HISS gives a neutral vacant La site in La2ScPd4Si3 (space group P-4m2) (periodic cell with 30 atoms) a DOS near EF (about ±0.4 eV) of 0.427 states/eV per atom.
HSE06 gives a neutral vacant O site (site 2 of 3) in Cs3ReO5 (space group Cmcm) (periodic cell with 36 atoms) a mean outward displacement of first-shell atoms from the defect site of 0.166 Å and a largest atomic shift in the host crystal of 0.450 Å.
r²SCAN predicts that the (11-20) surface of CsPbBiCl6 (space group P312) (film thickness 7.3 Å) has an E_vac − E_CBM of 3.08 eV.
PET-OMat-S (machine-learned potential) gives CsRb3Pt2Bi4 (space group Amm2) a mean atomic volume of 40.8 Å3/atom.
HSE06 gives the (10-10) surface of Pd2Ag7 (space group P-31m) (12.8 Å film) a vacuum work function of 4.33 eV.
r2SCAN+D3(BJ) gives Bi2OS2 (space group P4/nmm) a strong-absorption onset (α = 10 μm⁻¹) of 1.645 eV, a 589 nm reflectivity of 44.39 %, a refractive index at 589 nm of 4.296, a k at 589 nm of 1.688, a refractive index at 193 nm of 1.241 and a k at 193 nm of 2.196.
PET-OMat-S (machine-learned potential) predicts that a neutral Fe-on-Si antisite defect in ZrFe10Si2 (space group C2/m) (26-atom supercell, referenced to the pure elements) has a formation energy of 1.50 eV.
PBEsol+DMFT gives P replacing Se (site 1 of 4) in VSnS2Se2 (space group Pm) (x_P = 12.5%) a maximum PM-phase persistent d-shell moment of 1.057 μB and a maximum short-time (τ = 0) d-shell moment of 1.993 μB.
r2SCAN+SOC gives a neutral vacant F site (next to 1 Na and 1 Nb) in Cs2NaNbOF5 (space group I4mm) (30-atom supercell, referenced to the pure elements) (remark: doubtful: it includes the strain energy of another functional's geometry) a formation energy of 6.84 eV.
HSE06 predicts that LaYNi4Sn2 (space group P-6m2) has a DOS near EF (about ±0.2 eV) of 0.521 states/eV per atom.
r2SCAN+rVV10 predicts that the (100) surface of Sc4RuCo (space group I422) (film thickness 6.3 Å) has a surface energy of 1.39 J/m².
r²SCAN gives the (100) surface of Pd7InGe2 (space group I4/mmm) (8.0 Å film) a vacuum work function of 4.57 eV.
PBEsol gives a thin film exposing the (010) face of Ru2CuAl3 (approx. thickness: 12 Å, orientation: {110} (parent cubic basis), substitution: W for outermost Ru) an avg. NN distance rNN of 2.556 Å, a distance between the outermost atomic planes of 11.56 Å and a substituent–host NN distance in the slab of 2.599 Å.
HSE06 gives a neutral vacant Ti site (next to 6 N) in Ti3GaCN (space group P-3m1) (periodic cell with 48 atoms) a DOS near EF (about ±0.4 eV) of 0.273 states/eV per atom.
r²SCAN predicts that the (11-20) surface of ordered Hf0.5Ti0.5Ni (space group R-3m) (film thickness 6.2 Å) has a vacuum work function of 3.98 eV.
HSE12+SOC gives the (110) surface of HfZrMoZn (space group P4mm) (film thickness 11.9 Å) (remark: doubtful: it includes the strain energy of another functional's geometry) a surface energy of 2.11 J/m².